Calculated properties

| Crystal | Case | Functional | Remark | Result |
|---|---|---|---|---|
| Cd-doped wurtzite ZnO with Cd on 50% of cation sites | stress-free, one quasi-random Zn24Cd24O48 cell | DFT (LDA) | not checked against measurements | lattice parameter a 3.371 Å; c lattice parameter 5.373 Å |
| Sr3Ti2O7 in the Ruddlesden-Popper structure | (001) film at +2% biaxial strain, space group Fmm2, the ideal Ruddlesden-Popper cell's axes a ≤ b | r²SCAN+rVV10 | not checked against measurements; functionals give different space groups | lattice parameter a 3.968 Å; cell length b 3.968 Å; unit cell parameter c 20.032 Å; cell volume divided by the number of formula units 157.73 Å³; average inter-octahedral bond angle at the shared anions 175.6 deg |
| (001) SrTiO3/CaHfO3 perovskite SL | 1 and 1 cation planes in turn, stress-free, space group Pc, pseudocubic axes a ≤ b | DFT-PBEsol | not checked against measurements | lattice parameter a 3.957 Å; cell length b 3.957 Å; unit cell parameter c 3.932 Å; cell volume divided by the number of formula units 61.55 Å³; average inter-octahedral bond angle at the shared anions 155.0 deg; largest departure of a unit-cell angle from 90° 0.7 deg |
| polar orthorhombic (Pca21) ZrO2 with Al on 12.5% of the cation sites and compensating vacancies on 3.12% of the O sites, with the dopants filling adjacent cation planes in turn, normal to the polar phase's b axis | stress-free, Zr28Al4O62 cell | DFT-PBEsol | not checked against measurements; the polar phase is strongly distorted | lattice parameter a 5.207 Å; b-axis length 5.012 Å; c lattice parameter 5.056 Å |